Calculated properties

With SevenNet-0 (machine-learned potential), we obtain for Eu2TeSe [R-3m] an incompressibility of 35 GPa. With r2SCAN+rVV10, we obtain for orthorhombic Mo2TaTe8Ti [#25] a ρ of 7.571 g/cm3, an average nearest-neighbour interatomic distance of 2.739 angstrom, an a of 3.618 angstrom, a cell parameter along the b axis of 13.84 angstrom, a unit-cell edge length c of 6.315 angstrom and a Te-site bond length averaged over the 3 nearest neighbours of 2.754 angstrom. With r2SCAN, we obtain for PbSi3Ge4 [Pmm2] a volume per atom of 24 Å3/atom. Calculations on trigonal Ga2S2Se [#164] with r2SCAN+D3(BJ) yield a DOS within ~0.2 eV of EF of 0.282 states/eV per atom. Calculations on orthorhombic Co2MnP2W [#31] (+3% biaxial strain in the (100) plane) with PBEsol yield a total magnetic moment per atom of 0.6 μ_B/atom. Calculations on rhombohedral AsBGaP [#160] with GW (G₀W₀@PBE) yield a calculated direct band gap of 1.985 eV. With PBEsol, we obtain for orthorhombic GeSiVZr [#25] (at 5 GPa) an a of 3.587 angstrom, a cell parameter along the b axis of 7.244 angstrom, a unit-cell edge length c of 4.764 angstrom, a ρ of 6.516 g/cm3, an average nearest-neighbour interatomic distance of 2.538 angstrom and a minimum first-shell distance around Ge of 2.489 angstrom. With PBEsol, we obtain for orthorhombic CrCs3F12Ti2 [#38] a DOS within ~0.4 eV of EF of 0.308 states/eV per atom, a spin polarization around the Fermi energy of 96.25 % and a highest spin moment of any atom of 2.552 Bohr magnetons. With PBEsol, we obtain for Co2GeS2Se [P21] (-1.2% biaxial strain in the (010) plane) an a of 5.455 angstrom, a cell parameter along the b axis of 5.543 angstrom, a unit-cell edge length c of 5.464 angstrom, a ρ of 6.708 g/cm3, an average nearest-neighbour interatomic distance of 2.226 angstrom and a minimum first-shell distance around Se of 2.295 angstrom. With r2SCAN, we obtain for hexagonal Hf3N8Si3 [#174] a Debye temperature from elastic constants of 378.3 K. With PBEsol, we obtain for cubic ordered NaBr0.75Cl0.25 [#221] (at 1.5 GPa) a hole conductivity effective mass (directional harmonic mean) of 0.952 m0. Calculations on trigonal ordered Sn0.5Si0.5Pb2 [#156] with AM05 yield a DOS within ~0.4 eV of EF of 0.290 states/eV per atom.